First-principles data

According to DFT (PBEsol), Zr segregated at the Σ3 (112)[1-10] symmetric tilt grain boundary in fcc Al (0.78 nm² per solute atom) (remark: only its sign in r2SCAN was checked against measurements; may depend on the cell's size) has a solute-induced change in the work of separation per solute atom in the Rice-Wang model, solute staying where cleavage leaves it (negative = embrittling) of 0.95 eV.
According to DFT (PBEsol), Mo_Ir at the Σ3 (112)[1-10] STGB in CsCl-type IrAl (0.88 nm² per solute atom) (remark: not checked against measurements) has a solute-induced change in the work of separation per solute atom in the Rice-Wang model, solute staying where cleavage leaves it (negative = embrittling) of 1.13 eV.